At the r2SCAN ΔSCF level, a Ga atom (with a share of the trapped electrons; neighbours O at 1.92, 1.94 and 2.04 Å; nearest metal In at 2.76 Å; 1.43 Å from the defect) at an O vacancy with one H 2.8 Å away (charge -1; as H on metal; the missing O was bonded to 3 In and 1 Ga; the metals nearest to the vacant site are Ga at 1.4 Å, In at 2.0 Å, In at 2.5 Å, In at 3.6 Å and Ga at 3.9 Å) in amorphous In-Ga-Zn-O (In:Ga:Zn = 3:1:1) (remark: not checked against measurements; a learned potential made the glass; metals trap two of the electrons, and in HSE06 such forms are almost never as stable as charge +1; without the cell's charged background, about 0.2 eV higher per unit of positive charge) shows a Ga 2p chemical shift in binding energy, referenced to the average of all Ga sites in the defect-free film of -0.05 eV.

According to LAK ΔSCF on r2SCAN geometries, a Ga atom (neighbours O at 1.78, 1.87, 1.87 and 1.94 Å; nearest metal Zn at 2.83 Å; 1.91 Å from the defect) at an O vacancy (charge +2; the missing O was bonded to 3 Ga; nearest metals Ga at 1.7 Å, Ga at 1.9 Å, Ga at 2.5 Å, Ga at 3.3 Å and Zn at 3.3 Å) in a-Ga-Zn-O (cation ratio Ga:Zn = 2:1) (remark: not checked against measurements; a learned potential made the glass; includes a lasting rearrangement of the glass; without the cell's charged background, about 0.2 eV higher per unit of positive charge) has a Ga 2p chemical shift in binding energy, referenced to the average of all Ga sites in the defect-free film of 0.28 eV.

According to r2SCAN ΔSCF, a Ga atom (neighbours O at 1.88, 1.88, 1.92 and 2.03 Å; H at 1.69 Å; nearest metal Ga at 3.01 Å; 1.69 Å from the defect) at an O vacancy holding one H (charge -1; as H on metal; the missing O was bonded to 1 In, 1 Ga and 1 Zn; nearest metals Ga at 1.7 Å, Zn at 1.7 Å, In at 2.4 Å, Ga at 2.6 Å and In at 2.9 Å) in InGaZnO4 (amorphous) (remark: not checked against measurements; a learned potential made the glass; it may ionize in a larger cell; metals trap two of the electrons, and in HSE06 such forms are almost never as stable as charge +1; without the cell's charged background, about 0.2 eV higher per unit of positive charge) has a Ga 2p chemical shift in binding energy, referenced to the average of all Ga sites in the defect-free film of -0.36 eV.

According to LAK ΔSCF on r2SCAN geometries, a Ga atom (with a share of the trapped electrons; neighbours O at 1.87, 1.92 and 1.92 Å; nearest metal In at 2.72 Å; 1.68 Å from the defect) at an O vacancy (charge 0; the missing O was bonded to 2 In and 1 Ga; nearest metals Ga at 1.7 Å, In at 1.9 Å, In at 2.4 Å, In at 3.0 Å and Ga at 3.1 Å) in a-In-Ga-O (cation ratio In:Ga = 2:1) (remark: not checked against measurements; a learned potential made the glass) has a Ga 2p chemical shift in binding energy, referenced to the average of all Ga sites in the defect-free film of -0.47 eV.